Calculated properties

crystal; space group; system; theory; remark; result
the reaction Ru(PF3)2* → Ru(PF3)* + PF3* on Ru/Si-terminated CsCl-type RuSi(110) precovered with 14.4 Si per nm²; -; 0.97 nm² cell; rev-vdW-DF2; "the barrier may be too high, as the path starts above the reactants' lowest state; the surface itself rearranges"; "length of the breaking Ru-P bond in the transition state 3.30 angstrom; ν‡ (magnitude of the imaginary frequency, fixed slab) 58 1/cm; net atomic Bader charges summed over the adsorbate in the transition state -1.04 e; zero-point vibrational energy correction to the forward reaction barrier -0.05 eV"
HfSiO4; I41/amd; Al on Si's site next to N on O's site, charge +1, spin 1/2, about C1 symmetry, nucleus: Hf with 7 O at 2.01 to 2.43 Å and 1 N at 2.15 Å, 2.15 Å from the atom with the most spin; hybrid DFT (HSE06); this charge is never the stable one; "N↑ − N↓ in the atom's Voronoi cell -0.007 electrons; d-projected spin magnetization within the atom's PAW sphere -0.009 electrons"
polar o-phase (Pca21) ZrO2 containing uncompensated O vacancies at a site concentration of 1.56%; -; in-plane lattice fixed to that of the (111)-oriented polar phase under +2% biaxial strain, own lowest-energy orientation, Zr32O63 supercell; DFT-LDA; not checked against measurements; ΔE vs. polar Pca21 film 0.0 meV per formula unit
clean Rh(111); -; "band of the bend of CH bonded to two C and Co (mixed with the C-C stretch of CH bonded to two C and Co; the highest in wavenumber of 6 such; 2 modes per cell) at the reacting site after the step CoCp(CO)2 → Co(C5H5)(CO)* + CO*, supercell cross-section 1.0 nm²"; DFT (PBEsol); "such values missed their lab check in r2SCAN+rVV10; the product may have lower forms"; harmonic band position averaged over modes with intensities as weights 1398 1/cm
α-quartz SiO2(0001) with 9.7 geminal silanols per nm² after 6.3 OH per nm² were exchanged for Cl; -; one impact of a neutral 25 eV Ar atom, target at 0 K, bombarded at normal incidence, line of incidence 1.52 Å from Cl (0.7 Å above the surface) and 1.33 Å from O (2.2 Å deep), depth zero at the highest host atom, negative on the vacuum side; r2SCAN molecular dynamics; one trajectory, not a mean; "E_kin,slab(t = 478.9 fs) 4.32 eV; E_kin,slab(t = 519.4 fs) 3.57 eV; E_kin,slab(t = 559.9 fs) 3.40 eV"
amorphous In-Zn oxide (In:Zn = 1:5); -; "O atom (bonded to 3 In and 1 Zn; 2.77 Å from the defect) at interstitial H (charge -1; as H on metal; nearest metals Zn at 1.6 Å, In at 1.9 Å, Zn at 2.2 Å, Zn at 3.1 Å and In at 3.2 Å)"; LAK on r2SCAN geometries; "such values missed their lab check; a learned potential made the glass; usually not the lowest form at this charge; includes a lasting rearrangement of the glass"; electric quadrupole coupling constant C_Q of the O-17 nucleus -2.28 MHz
diffusion of the Si vacancy along the (112)[1-10] symmetric tilt grain boundary in C11b WSi2; -; -; RPBE; not checked against measurements; E_seg relative to the same defect in bulk WSi2 (negative = bound) -1.16 eV
tantalum(III) nitride; P-6m2, No. 187; interstitial Ar diffusion, at rest Ar takes a site of N and pushes that atom out, fastest direction [001], 1 bar Ar, dilute limit, no compound formation; r2SCAN + harmonic transition-state theory; "not checked against measurements; the small cell strains the interstitial, raising its energy; a lower, broken-up form of the interstitial isn't counted; the small cell strains the saddle, raising its energy; a lower path may have been missed; reaching this path from the most stable site may cost more"; "log10 permeability in atoms/(m·s) at 100 °C -252.9; log10 permeability in atoms/(m·s) at 400 °C -133.5; log10 permeability in atoms/(m·s) at 800 °C -78.1"